DFT results

Calculations on CH3CH2I on the (111) face of iridium precovered by N,N′-dimethylacetamidinate at 2.5 per nm² (1.61 nm² cell, Me-amd: N,N'-dimethylacetamidinate) with rev-vdW-DF2 (remark: this method missed its lab check on clean surfaces) yield an E_ads (negative if bound) of -0.75 eV. With optB88-vdW//rev-vdW-DF2, we obtain for atomic I adsorbed on Rh(111) precovered with 6.0 Cl per nm² (1.01 nm² cell) (remark: the same calculation in rev-vdW-DF2 missed its lab check on clean surfaces) an E_ads (negative if bound) of -2.78 eV and an adsorption energy relative to that on the clean surface (positive = destabilized) of 0.53 eV. Calculations on H2O_ad on the molybdenum (321) facet already bearing Cp ligands at a surface density of 2.4 nm⁻² (in-plane cell area 1.67 nm²) with r2SCAN+rVV10//rev-vdW-DF2 (remark: the same calculation in rev-vdW-DF2 missed its lab check on clean surfaces; the layer has a lower arrangement that the search missed) yield an E_ads (negative if bound) of -0.72 eV. Calculations on RuOF4 adsorbed on Ru(0001) precovered with 11.8 Si per nm² (1.02 nm² cell) with optB88-vdW//rev-vdW-DF2 (remark: the same calculation in rev-vdW-DF2 missed its lab check on clean surfaces; the surface itself rearranges; an adsorbed state may be short-lived; it may split as it lands; the layer has a lower arrangement that the search missed) yield an E_ads (negative if bound) of -7.01 eV and an adsorption energy relative to that on the clean surface (positive = destabilized) of -2.32 eV. Calculations on Si2H6 adsorbed on Si(100)-(2×1), with one NH2 and one H on each dimer, and every NH2 on the same side of the row (coverage 0.85 per nm², intact) with ωB97M-V//r2SCAN+rVV10 (remark: not checked against measurements; at best metastable, as a reacted form is lower in r2SCAN+rVV10) yield an adsorption energy E_ads (negative = exothermic) of -0.39 eV. Calculations on hexafluorobutadiene adsorbed on bare monoclinic HfO2(001) (coverage 0.95 per nm², intact) with rev-vdW-DF2//r2SCAN+rVV10 (remark: not checked against measurements; the surface is metastable, as it has a lower form; at best metastable, as a reacted form is lower in r2SCAN+rVV10; a bond of the surface opens) yield an adsorption energy E_ads (negative = exothermic) of -1.82 eV.